Simulation summary

Within DFT (r2SCAN), YZr2Ni intermetallic (space group P4mm) is found to have a density of states within about 0.2 eV of the Fermi level of 0.815 states/eV per atom, a mean Fermi velocity of 3.213 10⁵ m/s, a Drude plasma energy (mean over directions) of 3.503 eV, a Drude plasma energy (in the basal plane) of 3.791 eV, a Drude plasma energy (along c) of 2.842 eV and a resistivity times mean free path, ρλ (mean over directions) of 15.91 10⁻¹⁶ Ω m².
Within DFT (LDA), TaNb2Mn3 intermetallic (space group P4/mmm) is found to have a density of states within about 0.2 eV of the Fermi level of 0.343 states/eV per atom.
the silver indium selenide AgInSe2 (space group R3m) was studied in DFT (r2SCAN), where its density of states within about 0.2 eV of the Fermi level equals 0.156 states/eV per atom, its mean Fermi velocity equals 2.850 10⁵ m/s and its energy relative to the I-42d structure equals 83.35 meV/atom.
Within DFT (LDA), SnSeTe (space group P-3m1) (cell parameters taken from TiSeTe) is found to have a density of states within about 0.2 eV of the Fermi level of 0.461 states/eV per atom.
Within DFT-PBEsol, the yttrium lanthanum oxide Y2La2O (space group P4/mmm) is found to have a density of states within about 0.2 eV of the Fermi level of 1.170 states/eV per atom, a Drude plasma energy (mean over directions) of 4.199 eV, a Drude plasma energy (in the basal plane) of 4.477 eV, a Drude plasma energy (along c) of 3.580 eV, a resistivity times mean free path, ρλ (mean over directions) of 11.64 10⁻¹⁶ Ω m² and a resistivity times mean free path, ρλ (in the basal plane) of 10.52 10⁻¹⁶ Ω m².
Ti2MoAl3 intermetallic (space group Cmmm) was studied in DFT (r2SCAN), where its density of states within about 0.2 eV of the Fermi level equals 0.664 states/eV per atom, its Drude plasma energy (mean over directions) equals 4.609 eV and its resistivity times mean free path, ρλ (mean over directions) equals 10.54 10⁻¹⁶ Ω m².
MgYPdRh (space group F-43m) (on the lattice of MgYPdAg) was studied in sX-LDA, where its density of states within about 0.2 eV of the Fermi level equals 0.414 states/eV per atom and its mean Fermi velocity equals 6.060 10⁵ m/s.
YAu2Ge2 (space group I4/mmm) (at 3 GPa) was studied in DFT (LDA), where its density of states within about 0.2 eV of the Fermi level equals 0.240 states/eV per atom.